Calculations on an O atom (bonded to 2 In and 2 Zn; 2.80 Å from the defect) at an O vacancy holding two H (charge +2; as one H on metal and a hydroxyl; the missing O was bonded to 2 In, 1 Ga and 1 Zn; nearest metals Ga at 1.9 Å, Zn at 2.1 Å, In at 2.3 Å, In at 2.5 Å and Zn at 3.3 Å) in a-InGaZnO4 (cooling rate 3 K/ps) with LAK on r2SCAN geometries (remark: such values missed their lab check; a learned potential made the glass) yield a quadrupole coupling C_Q of ¹⁷O of -1.86 MHz.